Task: estimate the r2SCAN result for Mg₂Ni₅AlB₂ in P4/mbm, No. 127.
Answer: mean Bader charge (Mg) 1.62 e, mean Bader charge (Ni) -0.78 e, mean Bader charge (Al) 1.59 e and mean Bader charge (B) -0.46 e